DFT results

Within harmonic transition-state theory on RPBE//rev-vdW-DF2, the reaction NH3* → NH2* + H* on Ru(0001) precovered with 2.9 CH2CHCH2 per nm² (1.02 nm² cell) is found to have a log10 of the forward rate constant in s⁻¹ (200 °C) of 3.7, a log10 of the forward rate constant in s⁻¹ (300 °C) of 5.4, a log10 of the forward rate constant in s⁻¹ (400 °C) of 6.6 and a log10 of the backward rate constant in s⁻¹ (300 °C, per site at unit coverages) of 3.0.
Within harmonic transition-state theory on RPBE//rev-vdW-DF2, the reaction Rh(EtCp)(CO)2* → Rh(CO)2* + (EtCp)* on Rh(111) precovered with 10.2 H per nm² (lateral cell area: 1.57 nm²) (remark: DFT didn't follow the whole path; may be too fast, as any rise to the separated fragments isn't counted) is found to have a log10 of the forward rate constant in s⁻¹ (200 °C) of 2.4, a log10 of the forward rate constant in s⁻¹ (300 °C) of 4.3, a log10 of the forward rate constant in s⁻¹ (400 °C) of 5.7 and a log10 of the reaction probability per collision from the gas (300 °C, if the layer doesn't block it) of -5.3.
H2O2* → OOH* + H* on Ir(111) precovered with 2.9 CH2CHCH2/nm² (lateral cell area: 1.03 nm²) was studied in harmonic transition-state theory on RPBE//rev-vdW-DF2, where its log10 of the forward rate constant in s⁻¹ (200 °C) equals 3.1, its log10 of the forward rate constant in s⁻¹ (300 °C) equals 4.7 and its log10 of the forward rate constant in s⁻¹ (400 °C) equals 5.7.
Within harmonic transition-state theory on r2SCAN+rVV10//rev-vdW-DF2, the reaction MoO2(acac)2* → MoO2(CH3C(O)CHC(CH2)O)(acac)* + H* on Mo(321) precovered with 5.4 Si per nm² (1.67 nm² cell, acac: acetylacetonate) (remark: the same calculation in rev-vdW-DF2 missed its lab check on clean surfaces' barriers; may be too fast, as any rise to the separated fragments isn't counted) is found to have a log10 of the forward rate constant in s⁻¹ (200 °C) of 8.8, a log10 of the forward rate constant in s⁻¹ (300 °C) of 9.4, a log10 of the forward rate constant in s⁻¹ (400 °C) of 9.8 and a log10 of the reaction probability per collision from the gas (300 °C) of 0.0.
Within harmonic transition-state theory on optB88-vdW//rev-vdW-DF2, the elementary step Al(N(CH3)2)(C5H4Et)* -> Al(N(CH3)2)* + C5H4Et* over Al/Ni-terminated NiAl(110) (remark: the same calculation in rev-vdW-DF2 missed its lab check on barriers; no saddle was found on the path) is found to have a log10 of the forward rate constant in s⁻¹ (200 °C) of 3.4, a log10 of the forward rate constant in s⁻¹ (300 °C) of 5.4, a log10 of the forward rate constant in s⁻¹ (400 °C) of 6.8 and a log10 of the backward rate constant in s⁻¹ (300 °C, per site at unit coverages) of 12.0.